Computed values

A H interstitial defect in wurtzite AlN (direction-averaged, defect charge +1, carrier-phonon scattering not included) was studied in PBEsol (partly with r2SCAN force constants) + T-matrix and Boltzmann transport (remark: the same calculation in r2SCAN missed its lab check on dopants that give free carriers; the defect's scattering is probably a little low; rough, as an atom is too loosely held to be harmonic), where its lattice heat conductivity for 1 × 10¹⁷ defects per cubic centimetre at 300 K equals 308 W m-1 K-1, its κ$_{L}$ at 300 K with 1 × 10¹⁸ defects/cm³ equals 290 W m-1 K-1, its lattice thermal conductivity (LTC) with 1 × 10^19 defects/cm^3 at T = 300 K equals 235 W m-1 K-1, its lattice thermal conductivity κ$_{L}$ (300 K, 1e20 defects/cm³) equals 113 W m-1 K-1 and its lattice thermal conductivity at 300 K for a defect concentration of 1 × 10²¹ cm⁻³ equals 28.8 W m-1 K-1. A Be atom occupying a C lattice site in 3C-CSi (F-43m, #216) (neutral charge state, spin moment 2 μ$_{B}$, defect density 1×10²⁰ cm⁻³) was studied in HSE06 (partly with r2SCAN force constants) + T-matrix and Boltzmann transport (remark: the same calculation in r2SCAN missed its lab check; leaves out scattering by the defect's spin or reorientation; may not be converged in the phonon mesh; from a small supercell, whose images affect the defect strongly), where its κ$_{L}$ (300 K, defect mass perturbation only) equals 537 W m-1 K-1 and its LTC at 300 K with the defect modelled solely by changes in interatomic force constants equals 176 W m-1 K-1. Interstitial B in diamond-cubic Ge (Fd-3m) (charge +1, no free-carrier scattering) was studied in HSE06 (partly with r2SCAN force constants) + T-matrix and Boltzmann transport (remark: the same calculation in r2SCAN missed its lab check on dopants that give free carriers; from a small supercell, whose images affect the defect strongly), where its lattice heat conductivity for 1 × 10¹⁷ defects per cubic centimetre at 300 K equals 66.4 W m-1 K-1, its κ$_{L}$ at 300 K with 1 × 10¹⁸ defects/cm³ equals 65.9 W m-1 K-1, its lattice thermal conductivity (LTC) with 1 × 10^19 defects/cm^3 at T = 300 K equals 61.8 W m-1 K-1, its lattice thermal conductivity κ$_{L}$ (300 K, 1e20 defects/cm³) equals 46.1 W m-1 K-1 and its lattice thermal conductivity at 300 K for a defect concentration of 1 × 10²¹ cm⁻³ equals 28.0 W m-1 K-1. An O interstitial defect in zinc blende AlP (F-43m, #216) (defects of charge -2, ignoring scattering from mobile carriers) was studied in PBEsol (partly with r2SCAN force constants) + T-matrix and Boltzmann transport (remark: the same calculation in r2SCAN missed its lab check on dopants that give free carriers; the defect's scattering is probably a little low), where its lattice heat conductivity for 1 × 10¹⁷ defects per cubic centimetre at 300 K equals 82.5 W m-1 K-1, its κ$_{L}$ at 300 K with 1 × 10¹⁸ defects/cm³ equals 81.6 W m-1 K-1, its lattice thermal conductivity (LTC) with 1 × 10^19 defects/cm^3 at T = 300 K equals 73.3 W m-1 K-1, its lattice thermal conductivity κ$_{L}$ (300 K, 1e20 defects/cm³) equals 43.3 W m-1 K-1 and its lattice thermal conductivity at 300 K for a defect concentration of 1 × 10²¹ cm⁻³ equals 16.5 W m-1 K-1. Within HSE06 (partly with r2SCAN force constants) + T-matrix and Boltzmann transport, a Si atom occupying a Ga lattice site in wurtzite GaN (defects of charge +1 at 1×10²⁰ cm⁻³, no scattering by free electrons or holes, mean over crystal directions) (remark: the same calculation in r2SCAN missed its lab check on dopants that give free carriers) is found to have a κ$_{L}$ (300 K, defect mass perturbation only) of 181 W m-1 K-1. Within PBEsol (partly with r2SCAN force constants) + T-matrix and Boltzmann transport, a substitutional Rh atom in C (Fd-3m, #227) (defects of charge +1, ignoring scattering from mobile carriers) (remark: the same calculation in r2SCAN missed its lab check on dopants that give free carriers; rough, as it's largely extrapolated to long waves; from a small supercell, whose images affect the defect strongly) is found to have a lattice thermal conductivity at 300 K for a defect concentration of 1 × 10²¹ cm⁻³ of 132 W m-1 K-1. Within r2SCAN + T-matrix and Boltzmann transport, Sn on In's site in zinc-blende InAs (F-43m) (charge +1, no free-carrier scattering, 1e20 defects/cm³) (remark: this method missed its lab check on dopants that give free carriers; the host's gap nearly or wholly closes in this functional) is found to have a κ$_{L}$ (300 K, defect mass perturbation only) of 24.1 W m-1 K-1. A P atom occupying an O lattice site in GaInO$_{4}$Zn (R3m, #160) (1 × 10²⁰ cm⁻³ defects in charge state +1, phosphorus relaxed away from the oxygen site surrounded by 3 Ga and 1 Zn, ordered structural model, phonon scattering by carriers ignored, mean over crystal directions) was studied in HSE06 (partly with r2SCAN force constants) + T-matrix and Boltzmann transport (remark: the same calculation in r2SCAN missed its lab check on dopants that give free carriers; the real, disordered material conducts heat much less well), where its κ$_{L}$ (300 K, defect mass perturbation only) equals 25.3 W m-1 K-1.